Q: What does r²SCAN give for a Zn atom (bonded to 4 O; 2.52 Å from the defect) at interstitial H (charge +1; as a hydroxyl; nearest metals Ga at 2.3 Å, Zn at 2.5 Å, In at 2.6 Å, Ga at 3.0 Å and In at 3.2 Å) in a-In–Ga–Zn–O with cation ratio In:Ga:Zn = 2:3:1 (remark: not checked against measurements; a learned potential made the glass; without the cell's charged background, about 0.2 eV higher per unit of positive charge; with the core hole its sign may differ)?
A: The initial-state zinc 1s core-electron binding energy minus its mean value in the film without defects is -0.04 eV and the initial-state Zn 1s core-level shift (CLS) from the same atom's binding energy in the pristine structure is 0.03 eV.